DFT results

* Mg5In2 in Ibam: r²SCAN+rVV10 modulus of rigidity 22 GPa, Young's modulus 56 GPa
* GaMgPd2 in Fm-3m: r²SCAN modulus of rigidity 34 GPa, Young's modulus 94 GPa
* CaSc8SiS10 in P1: r²SCAN modulus of rigidity 51 GPa, Young's modulus 124 GPa
* Al6Tc in Cmcm: r²SCAN modulus of rigidity 74 GPa, Young's modulus 183 GPa
* pseudowollastonite-type barium metagermanate: r²SCAN modulus of rigidity 30 GPa, Young's modulus 78 GPa
* CoIr2Ni2OsPt3Rh in P4mm: GGA-PBEsol modulus of rigidity 151 GPa, Young's modulus 387 GPa
* Ag5Ga4Te9 in C2: r²SCAN modulus of rigidity 14 GPa, Young's modulus 39 GPa
* BeC2MgSi in P3m1: r²SCAN modulus of rigidity 135 GPa, Young's modulus 318 GPa
* ZrCl4 (zirconium chloride) in P2_1/c: r²SCAN+rVV10 modulus of rigidity 12 GPa, Young's modulus 28 GPa
* S4Ta2Tl in P2_1/m: r²SCAN modulus of rigidity 23 GPa, Young's modulus 60 GPa
* AgSb2O6 in Imma: r²SCAN modulus of rigidity 61 GPa, Young's modulus 157 GPa
* H6LaNi2 in P6/mmm: r²SCAN modulus of rigidity 60 GPa, Young's modulus 150 GPa